Calculated properties

ScPb2TaO6 (Pmm2)
functional: PW91
computed band gap: 2.62 eV

alpha-germanium telluride, at 6 GPa
functional: DFT (LDA)
remark: doubtful: so small a gap may close between the k-points
computed band gap: 0.04 eV
experiment: GeTe (R3m) at ambient pressure: optical gap 0.5 eV

Sn2ZrTiO6 (Fm-3m), keeping the Pb2ZrTiO6 lattice
functional: DFT-HSE06
computed band gap: 2.71 eV

La2InGaO6 (R3)
functional: DFT-HSE06
computed band gap: 4.83 eV

W2S3Se (P3m1)
functional: DFT (LDA)
computed band gap: 0.86 eV

Hf4S5SeTe2 (P3m1), at 2 GPa
functional: DFT-HSE06
computed band gap: 0.00 eV

CaLaAl8 (Cmmm)
functional: DFT-PBE
computed band gap: 0.00 eV

ZrO2 (P42/nmc), +3.6% biaxial strain in the (001) plane, other dimensions held
functional: HSE06@PBE
computed band gap: 5.44 eV
experiment: unstrained ZrO2 (tetragonal, P42/nmc): band gap 5.8 eV

Zn4SnSiO8 (C2/m)
functional: revPBE+D3(BJ)
computed band gap: 1.47 eV

CaMgOS (R3m), at 5 GPa
functional: LAK
computed band gap: 3.30 eV

SnSiGe2 (Pmm2)
functional: DFT (LDA)
computed band gap: 0.00 eV

Hf2Ta3WC6 (Cm), (001) biaxial strain, ε = +1%
functional: DFT-PBE
computed band gap: 0.00 eV

HfZrSe4 (C2/m), (100) biaxial strain, ε = +0.5%
functional: r2SCAN+rVV10
computed band gap: 0.68 eV

La5YO9 (Cm), -3.6% biaxial strain in the (010) plane, other dimensions held
functional: DFT-PBEsol
computed band gap: 3.74 eV

MgS2 (R-3m), [0001], [1-100] shear strain component = +1.5%
functional: DFT-PBE
computed band gap: 1.01 eV

Li2SrNb2O7 (I4/mmm)
functional: DFT (LDA)
computed band gap: 1.45 eV

MnPt2Pd9 (P-3m1)
functional: DFT (LDA)
computed band gap: 0.00 eV

Tl6PSbO6 (Cm)
functional: HSE06@PBE
computed band gap: 1.06 eV

NaYAsBr (R3m), (0001) biaxial strain, ε = +2%
functional: GW (G₀W₀@PBEsol)
computed band gap: 3.01 eV

BaGaGeH (P3m1)
functional: DFT-PBEsol
remark: doubtful: the gap is so narrow that the bands may be crossed or inverted
computed band gap: 0.11 eV

ScGaP2O8 (P-4), (001) biaxial strain, ε = -1%
functional: HSEsol
computed band gap: 6.83 eV

GeSi3 (P-4m2)
functional: DFT-HSE06
computed band gap: 0.95 eV

In7N2P3As2 (Imm2)
functional: SCAN
computed band gap: 0.00 eV

Li6SbBi (R-3m), (0001) biaxial strain, ε = +0.5%
functional: DFT-r2SCAN
computed band gap: 0.95 eV